{"compound": "ScNi3N", "space_group": "Pm-3m", "method": "r2SCAN", "V/N [Å³/atom]": 11}
{"compound": "Na2AgI4", "space_group": "P-1", "method": "r2SCAN", "V/N [Å³/atom]": 35}